Simulation summary

According to rev-vdW-DF2, MgGe$_{2}$SnTe$_{5}$ (No. 156) (ε = -1.5% along [0001], all other strain components zero) has a density of states within about 0.2 eV of the Fermi level of 0.581 states/eV per atom, an energy relative to the unstrained cell of 1.176 meV/atom and a uniaxial stress, positive in tension of -0.948 GPa. At the WC level, zinc-blende NbN (remark: doubtful: it includes the strain energy of another functional's geometry) shows an energy relative to the rocksalt structure of 315.9 meV/atom. According to MACE-MPA-0 (machine-learned potential), the Mn-Co-Pt-Ni compound MnCoPtNi (No. 47) (under biaxial strain of -2.25% in the (100) plane) has an energy relative to the unstrained cell of 13.41 meV/atom and a mean in-plane stress, positive in tension of -7.915 GPa. At the WC level, TiVO$_{4}$ (titanium vanadium oxide) (No. 31) (remark: doubtful: it includes the strain energy of another functional's geometry) shows a formation energy of -2.83 eV per atom. According to PBEsol, ScInAlGaN4 (Imma) (+1.6% biaxial strain in the (010) plane, other dimensions held) has a mean electron effective mass of 0.20 electron masses. According to PBE, cubic CsSnBr$_{3}$ (uniaxial strain ∥ [110]: +1%) has a volume of 41.4 Å³ per atom. At the LDA level, Ge$_{8}$Si$_{7}$C (No. 8) (at p = 4 GPa) shows a density of states within about 0.4 eV of the Fermi level of 0.080 states/eV per atom. According to PBE, the Ta-Nb-Ru compound TaNbRu$_{2}$ (No. 123) (under biaxial strain of -3.6% in the (001) plane) (remark: doubtful) has a density of states within about 0.2 eV of the Fermi level of 0.781 states/eV per atom and an energy relative to the unstrained cell of 40.77 meV/atom.